Simulation summary

| formula | space group | case | theory | remark | result |
|---|---|---|---|---|---|
| HfTi3MoC5 | R3m | - | r²SCAN | - | electronic density of states near the Fermi level (within about 0.2 eV) 0.236 states/eV per atom |
| Mg5TiZr4 | #123 | +2% (001) biaxial strain, out-of-plane dimension fixed | r²SCAN | - | electronic density of states near the Fermi level (within about 0.2 eV) 0.644 states/eV per atom; elastic strain energy 7.818 meV per atom; average in-plane stress (σxx + σyy)/2 (tensile > 0) 2.892 GPa |
| RhV3Hf2 | #166 | - | GGA-PBEsol | - | electronic density of states near the Fermi level (within about 0.2 eV) 0.705 states/eV per atom; GH 68.25 GPa; E_Hill 182.5 GPa; second-order elastic constant C11 261.2 GPa; second-order elastic constant C12 131.3 GPa; second-order elastic constant C13 153.9 GPa |
| NaNbF3 | Imma | - | GGA-PBEsol | doubtful: a missing or small moment may come from starting with too little spin, or none | electronic density of states near the Fermi level (within about 0.2 eV) 0.625 states/eV per atom |